Within DFT (PBEsol), Pd diffusion along the Σ5 (310)[001] symmetric tilt grain boundary in fcc Au (remark: the same calculation in r2SCAN missed its lab check; may depend on the cell's width) is found to have a ΔE of the Pd interstitial or interstitialcy vs. the most stable Pd configuration there of 0.94 eV.